Computed values

Ba2NiThO6 (R-3m, no. 166) | DFT-HSE06 | calculated band gap: 2.6 eV
Bi4OTe3IF3 (R-3m, no. 166) | r2SCAN+rVV10 | calculated band gap: 1.4 eV
GeSe2S (P2_1/c, no. 14) | DFT-HSE06 | calculated band gap: 2.5 eV
Cu2Be2O5 (Pca2_1, no. 29) | DFT-r2SCAN | calculated band gap: 0.0 eV